{"formula": "m-O2Zr", "case": "interstitial palladium", "xc": "HSE06", "remark": "a lower state may be missing; a charge may not be stable; this method missed its lab check on levels", "FWHM at room temperature of the luminescence from hole capture by a centre of charge +1 [eV]": 0.74}
{"formula": "ordered In0.75Al0.25As", "sg": "P-43m", "case": "antimony replacing indium, ordered phase of the alloy", "xc": "HSE06", "FWHM at room temperature of the luminescence from hole capture by a centre of charge +1 [eV]": 0.25}
{"formula": "C", "sg": "Fd-3m", "case": "substitutional iridium dopant", "xc": "HSE06", "FWHM at room temperature of the luminescence from hole capture by a centre of charge 0 [eV]": 0.41}
{"formula": "B4C", "sg": "Cm", "case": "interstitial nitrogen", "xc": "HSE06", "remark": "a lower state may be missing; this method missed its lab check on levels", "300 K emission peak width (FWHM) for capture of a CBM electron by the 0 charge state [eV]": 0.37}
{"formula": "orthorhombic F3Y", "case": "germanium replacing yttrium", "xc": "DD-RSH-CAM", "remark": "this method missed its lab check on levels", "FWHM at room temperature of the luminescence from hole capture by a centre of charge -2 [eV]": 0.84}
{"formula": "alpha-Al2O3", "sg": "R-3c", "case": "Sr on Al's site", "xc": "DD-RSH-CAM", "remark": "a lower state may be missing; a charge may not be stable; this method missed its lab check on levels", "300 K emission peak width (FWHM) for capture of a CBM electron by the 0 charge state [eV]": 1.03}
{"formula": "cubic AsB", "sg": "F-43m", "case": "antimony replacing boron", "xc": "DD-RSH-CAM", "FWHM at room temperature of the luminescence from hole capture by a centre of charge +1 [eV]": 0.17}
{"formula": "h-BN", "sg": "P63/mmc", "case": "Ir on B's site", "xc": "HSE06", "FWHM at room temperature of the luminescence from hole capture by a centre of charge -1 [eV]": 0.62}
{"formula": "cubic CeO2", "case": "interstitial tungsten", "xc": "DD-RSH-CAM", "remark": "a lower state may be missing; a charge may not be stable; this method missed its lab check on levels", "FWHM at room temperature of the luminescence from hole capture by a centre of charge +3 [eV]": 0.53}
{"formula": "AlAs", "case": "interstitial nitrogen", "xc": "HSE06", "remark": "a lower state may be missing; this method missed its lab check on levels", "FWHM at room temperature of the luminescence from hole capture by a centre of charge -1 [eV]": 0.43}
{"formula": "3C-CSi", "case": "interstitial titanium", "xc": "HSE06", "remark": "a lower state may be missing; this method missed its lab check on levels", "FWHM at room temperature of the luminescence from hole capture by a centre of charge +2 [eV]": 0.36}
{"formula": "GaInO4Zn", "sg": "R3m", "case": "lithium replacing gallium", "xc": "DD-RSH-CAM", "300 K emission peak width (FWHM) for capture of a CBM electron by the 0 charge state [eV]": 0.71}